Relaxed structures from a DFT study of the gas-phase ligand exchange Nb(N(CH3)2)5 + Al(CH3)3 → Nb(N(CH3)2)4(CH3) + Al(N(CH3)2)(CH3)2

They can include metastable forms and fragments. Learned potentials proposed many of the starting structures.

A free molecule (9 C, 27 H, 4 N and 1 Nb atoms, singlet), relaxed in ωB97X-D3(BJ):
41
pbc="F F F"
Nb -0.101 0.133 0.065
C -0.872 1.719 1.375
H -0.063 2.027 2.063
H -1.182 2.613 0.81
H -1.723 1.39 1.992
C 1.775 1.239 -1.805
H 1.608 1.872 -2.699
H 2.857 1.266 -1.57
H 1.528 0.204 -2.088
N 0.967 1.694 -0.68
C 1.283 3.068 -0.371
H 1.072 3.735 -1.231
H 2.359 3.19 -0.13
H 0.705 3.429 0.487
C 1.629 -2.328 0.421
H 0.718 -2.745 -0.032
H 1.756 -2.813 1.41
H 2.493 -2.621 -0.206
N 1.531 -0.888 0.538
C 2.712 -0.294 1.135
H 2.864 -0.649 2.174
H 2.619 0.801 1.159
H 3.624 -0.551 0.562
C -1.42 -1.626 -2.034
H -2.51 -1.78 -2.153
H -1.059 -2.373 -1.312
H -0.946 -1.83 -3.014
N -1.125 -0.286 -1.569
C -1.634 0.747 -2.454
H -1.208 0.65 -3.471
H -1.374 1.742 -2.068
H -2.736 0.687 -2.545
C -0.83 -1.423 2.594
H -1.218 -2.42 2.879
H -1.223 -0.695 3.333
H 0.265 -1.437 2.685
N -1.231 -1.074 1.243
C -2.679 -1.089 1.143
H -3.145 -0.353 1.831
H -3.083 -2.084 1.411
H -3.004 -0.846 0.122

The products' complex (1 Al, 13 C, 39 H, 5 N and 1 Nb atoms, singlet), relaxed in ωB97X-D3(BJ):
59
pbc="F F F"
Nb 0.44 0.612 -0.017
C -0.799 -1.287 -2.42
H -0.499 -0.619 -3.244
H -1.62 -1.922 -2.8
H 0.044 -1.936 -2.192
N -1.242 -0.503 -1.256
C -2.311 0.36 -1.789
H -2.881 0.856 -1.004
H -1.887 1.135 -2.454
H -3.026 -0.238 -2.383
C 1.595 -2.408 -0.644
H 2.274 -2.908 0.073
H 0.596 -2.829 -0.507
H 1.953 -2.677 -1.656
N 1.611 -0.97 -0.458
C 3.014 -0.541 -0.455
H 3.533 -0.875 0.463
H 3.544 -0.972 -1.325
H 3.117 0.547 -0.522
C 1.307 1.808 2.64
H 0.992 2.833 2.918
H 2.214 1.566 3.225
H 0.515 1.119 2.942
N 1.567 1.709 1.215
C 2.65 2.607 0.853
H 2.415 3.649 1.141
H 2.839 2.587 -0.227
H 3.585 2.326 1.373
C 1.504 1.232 -2.837
H 2.453 1.76 -3.053
H 1.704 0.156 -2.782
H 0.825 1.416 -3.69
N 0.926 1.708 -1.592
C 0.64 3.135 -1.664
H 0.387 3.538 -0.676
H 1.52 3.686 -2.043
H -0.204 3.342 -2.348
C -1.429 -0.35 2.74
H -2.127 0.433 2.438
H -0.826 0.03 3.584
H -2.022 -1.191 3.142
N -0.572 -0.805 1.625
C 0.356 -1.764 2.246
H 0.965 -2.285 1.509
H 1.04 -1.244 2.943
H -0.19 -2.527 2.83
Al -1.816 -1.538 0.283
C -1.345 1.797 0.594
H -1.097 2.333 1.525
H -1.501 2.555 -0.191
H -2.304 1.293 0.749
C -1.596 -3.502 0.057
H -2.567 -3.969 0.301
H -1.355 -3.821 -0.972
H -0.851 -3.975 0.72
C -3.706 -1.144 0.711
H -4.03 -1.75 1.577
H -4.33 -1.476 -0.14
H -3.99 -0.101 0.925

An intermediate (1 Al, 13 C, 39 H, 5 N and 1 Nb atoms, singlet), relaxed in ωB97X-D3(BJ):
59
pbc="F F F"
Nb 0.174 0.45 -0.309
C -2.736 -0.501 0.946
H -3.255 -1.222 1.602
H -3.197 0.485 1.122
H -2.932 -0.789 -0.089
N -1.294 -0.479 1.237
C -1.143 -0.041 2.63
H -0.126 -0.211 2.987
H -1.821 -0.61 3.293
H -1.384 1.031 2.744
C 1.402 0.491 -3.167
H 0.463 -0.038 -3.359
H 1.442 1.387 -3.816
H 2.233 -0.172 -3.478
N 1.533 0.844 -1.761
C 2.846 1.437 -1.561
H 2.938 2.376 -2.14
H 3.026 1.667 -0.506
H 3.652 0.762 -1.907
C 1.918 0.875 2.212
H 1.087 1.558 2.418
H 2.004 0.165 3.055
H 2.855 1.464 2.19
N 1.738 0.187 0.94
C 2.876 -0.69 0.705
H 3.822 -0.149 0.888
H 2.856 -1.565 1.377
H 2.891 -1.051 -0.329
C -1.539 1.434 -2.515
H -2.599 1.733 -2.407
H -1.356 1.262 -3.592
H -0.906 2.275 -2.202
N -1.26 0.233 -1.729
C -1.978 -0.888 -2.301
H -1.929 -1.771 -1.656
H -3.045 -0.635 -2.45
H -1.572 -1.168 -3.294
C -1.637 2.765 0.481
H -2.371 1.994 0.224
H -1.824 3.638 -0.172
H -1.815 3.087 1.524
N -0.285 2.272 0.295
C 0.686 3.347 0.388
H 0.555 4.072 -0.439
H 0.574 3.899 1.34
H 1.71 2.961 0.341
Al -0.527 -2.241 0.979
C 0.521 -2.121 -0.785
H 1.06 -1.438 -1.457
H -0.121 -2.719 -1.446
H 1.318 -2.793 -0.419
C 0.597 -2.782 2.513
H -0.049 -3.052 3.368
H 1.168 -3.695 2.262
H 1.325 -2.044 2.887
C -1.934 -3.591 0.628
H -2.612 -3.375 -0.215
H -2.57 -3.757 1.517
H -1.455 -4.563 0.407
